the asymmetric 52.2° grain boundary (3 -4 0)/(2 -11 10) (Σ75) in bcc W was studied in r²SCAN (remark: not checked against measurements), where its grain boundary energy equals 2.65 J/m².

the (113)[1-10] symmetric tilt grain boundary in C11b WSi2 was studied in GGA-PBEsol (remark: not checked against measurements), where its grain boundary energy equals 2.094 J/m².

the (1 1 -2 11)[1-100] symmetric tilt grain boundary in hcp Ru was studied in GGA-PBEsol (remark: the same calculation in r2SCAN missed its lab check), where its grain boundary energy equals 2.265 J/m².

Within r²SCAN, the Σ9 (111)/(-1-15)[1-10] asymmetric tilt grain boundary in rock-salt HfN (remark: not checked against measurements; a lower structure may exist) is found to have a grain boundary energy of 1.705 J/m² and an excess volume per area of 0.81 Å.

Within r²SCAN, Zr (hcp) bicrystal with a (30-34) symmetric tilt boundary, rotation axis [1-210] (remark: this method missed its lab check; r2SCAN puts another bulk phase lower; may depend on the cell's size) is found to have a grain boundary energy of 0.566 J/m² and an excess volume per area of 0.06 Å.

the Σ83 (992)[1-10] symmetric tilt grain boundary in bcc Ta was studied in r²SCAN (remark: this method missed its lab check; may depend on the cell's size), where its grain boundary energy equals 1.218 J/m² and its excess volume per area equals 0.10 Å.

the Σ77 (8-23)[11-2] symmetric tilt grain boundary in fcc Rh was studied in r²SCAN (remark: this method missed its lab check; a lower structure may exist), where its grain boundary energy equals 1.426 J/m² and its excess volume per area equals 0.30 Å.

Within r²SCAN, the (101)[010] symmetric tilt grain boundary in C11b MoSi2 (remark: not checked against measurements) is found to have a grain boundary energy of 0.573 J/m² and an excess volume per area of 0.08 Å.

the asymmetric 48.9° grain boundary (1 -4 0)/(-10 -2 7) (Σ51) in L12 Zr3Al was studied in r²SCAN (remark: not checked against measurements; may depend on the cell's size), where its grain boundary energy equals 1.03 J/m².

the Σ5 (310)[001] symmetric tilt grain boundary in fcc Al was studied in GGA-PBEsol (remark: the same calculation in r2SCAN missed its lab check), where its grain boundary energy equals 0.532 J/m².

Within r²SCAN, the asymmetric 52.2° grain boundary (3 -4 0)/(2 -11 10) (Σ75) in fluorite CoSi2 (remark: not checked against measurements) is found to have a grain boundary energy of 1.4 J/m².

Within HSE, the Σ5 (210)[001] symmetric tilt grain boundary in diamond-cubic Si (remark: not checked against measurements) is found to have a grain boundary energy of 0.404 J/m².

Within RPBE, the θ-CuAl2 (-2 0 1)/(-9 1 2) 45° asymmetric GB (remark: not checked against measurements) is found to have a grain boundary energy of 0.41 J/m².

Within r²SCAN, the Σ83 (735)[11-2] symmetric tilt grain boundary in CsCl-type RhAl (remark: not checked against measurements) is found to have a grain boundary energy of 1.594 J/m² and an excess volume per area of 0.41 Å.

the Σ19 (532)[-111] symmetric tilt grain boundary in fcc Cu was studied in GGA-PBEsol (remark: the same calculation in r2SCAN missed its lab check), where its grain boundary energy equals 0.984 J/m².

the (31-41) twin boundary in WC-type WC was studied in r²SCAN (remark: not checked against measurements), where its grain boundary energy equals 3.717 J/m² and its excess volume per area equals 0.20 Å.

Within RPBE, the (50-51) twin boundary in WC-type MoP (remark: not checked against measurements; a lower structure may exist; may depend on the cell's size) is found to have a grain boundary energy of 1.314 J/m².

the Σ = 3 asymmetrical [1-10] tilt boundary (110)/(114) in b.c.c. molybdenum was studied in RPBE (remark: the same calculation in r2SCAN missed its lab check), where its grain boundary energy equals 1.528 J/m².

Within GGA-PBEsol, the Σ29 (520)[001] coincidence site lattice symmetric tilt boundary in fcc iridium (remark: the same calculation in r2SCAN missed its lab check) is found to have a grain boundary energy of 2.082 J/m².

Within r²SCAN, the Σ41 (910)[001] symmetric tilt grain boundary in bcc Nb (remark: this method missed its lab check; may depend on the cell's size) is found to have a grain boundary energy of 0.681 J/m² and an excess volume per area of 0.07 Å.

Within RPBE, the Σ59 (553)[1-10] symmetric tilt grain boundary in fcc Ag (remark: the same calculation in r2SCAN missed its lab check) is found to have a grain boundary energy of 0.372 J/m².

Within GGA-PBEsol, the (102) twin plane in monoclinic ZrO2 (remark: not checked against measurements) is found to have a grain boundary energy of 0.986 J/m².

the (22-41)[1-100] symmetric tilt grain boundary in hcp Hf was studied in r²SCAN (remark: this method missed its lab check; may depend on the cell's size), where its grain boundary energy equals 0.753 J/m² and its excess volume per area equals 0.10 Å.

the Σ11 (77-1)/(-5-57)[1-10] asymmetric tilt grain boundary in diamond-cubic Ge was studied in GGA-PBEsol (remark: not checked against measurements; a lower structure may exist; may depend on the cell's size), where its grain boundary energy equals 0.452 J/m².

Within HSE, the Σ3 (110)/(114) asymmetric tilt boundary with a [1-10] tilt axis in diamond-structured C (remark: not checked against measurements; may depend on the cell's size) is found to have a grain boundary energy of 2.693 J/m².

Within HSE, the Σ = 17 [001](530) symmetrical tilt boundary in NaCl-type MgO (remark: not checked against measurements; a lower structure may exist) is found to have a grain boundary energy of 1.766 J/m².

Within r²SCAN, the Σ17 (530)[001] symmetric tilt grain boundary in β-Sn (remark: this method missed its lab check; r2SCAN puts another bulk phase lower; may depend on the cell's size; the boundary is a wide layer) is found to have a grain boundary energy of 0.294 J/m² and an excess volume per area of 0.17 Å.

Within GGA-PBEsol, the Σ99 (557)[1-10] symmetric tilt grain boundary in rock-salt TiN (remark: not checked against measurements) is found to have a grain boundary energy of 2.440 J/m².

Within r²SCAN, the (201) twin interface in beta-Ga2O3 (remark: not checked against measurements; may depend on the cell's size) is found to have a grain boundary energy of 1.053 J/m² and an excess volume per area of 0.26 Å.

the symmetric (221)[1-10] tilt boundary of a rutile TiO2 bicrystal was studied in HSE (remark: not checked against measurements; may depend on the cell's size), where its grain boundary energy equals 0.911 J/m².

Within r²SCAN, the Σ31 (51-60) twin boundary in WC-type TaN (remark: not checked against measurements; a lower structure may exist) is found to have a grain boundary energy of 2.550 J/m² and an excess volume per area of 0.38 Å.

the twin boundary on (201) in the C54 phase of TiSi2 (conventional cell with a the shortest and c the longest edge) was studied in RPBE (remark: not checked against measurements), where its grain boundary energy equals 1.252 J/m².